Calculated properties

formula & symmetry & case & theory & thermopower at 600 K for a doping level of 1e+18 cm⁻³ [μV K⁻¹] & thermopower at 600 K for a doping level of 1e+19 cm⁻³ [μV K⁻¹] & thermopower at 600 K for a doping level of 1e+20 cm⁻³ [μV K⁻¹] \\
\hline
Na2Ca(SO4)2 & C2/c & electrons & r2SCAN + spin-orbit coupling & -504 & -308 & -131 \\